DFT (r2SCAN) predicts that Y3In3Al (C2/m, monoclinic) has a ΔEf of -0.58 eV per atom.
r2SCAN+U+rVV10 gives CoMn2O6 (C2/m, monoclinic) a ΔEf of -1.45 eV per atom.
r2SCAN+rVV10 predicts that La(H2PO2)3·H2O (P-1) has a ΔEf of -1.53 eV per atom.
r2SCAN+rVV10 gives Tl3U3HfS8 (R-3m) a ΔEf of -1.41 eV per atom.
DFT (r2SCAN) predicts that Zr6AgSb2 (P-62m, hexagonal) has a ΔEf of -0.50 eV per atom.
DFT (r2SCAN) gives Pa2PuS3 (C2/m, monoclinic) a ΔEf of -1.88 eV per atom.
DFT (r2SCAN) predicts that Ba4Cu3SnO9 (Pm-3n, cubic) has a ΔEf of -2.01 eV per atom.
r2SCAN+rVV10 predicts that ScIBr3 (P-1, triclinic) has a ΔEf of -1.50 eV per atom.
DFT (r2SCAN) predicts that HfZr2Ir2In3 (Amm2) has a ΔEf of -0.72 eV per atom.
r2SCAN+rVV10 predicts that Na3YbAt6 (C2, monoclinic) has a ΔEf of -1.19 eV per atom.
r2SCAN+rVV10 gives C11H9N3O4 (P21/m, monoclinic) a ΔEf of -0.30 eV per atom.
DFT (r2SCAN) predicts that CrAg8 (I4/mmm, tetragonal) has a ΔEf of 0.07 eV per atom.
DFT (r2SCAN) predicts that ThOs2Si2 (I4/mmm, tetragonal) has a ΔEf of -0.83 eV per atom.
DFT (r2SCAN) gives Zr2NiZn16 (R3m) a ΔEf of -0.20 eV per atom.
r2SCAN+rVV10 predicts that Na2PbThSe4 (P2/m, monoclinic) has a ΔEf of -1.47 eV per atom.
r2SCAN+rVV10 predicts that TlPrIn2I6 (R3) has a ΔEf of -0.95 eV per atom.